DFT results

When dicesium potassium hexacyanoferrate(III) (Cs₂KFe(CN)₆) in P2₁/c, monoclinic is calculated with r2SCAN, the upper limit of the phonon spectrum is 2181 cm⁻¹, the arithmetic mean of the phonon frequencies is 481 cm⁻¹, the Debye temperature from the first moment of the phonon density of states is 922 K, the maximum phonon gap width Δω_max is 1576 cm⁻¹, the zero-point energy is 89.4 meV/atom and the specific heat cv at 298 K is 0.581 kJ/(kg K).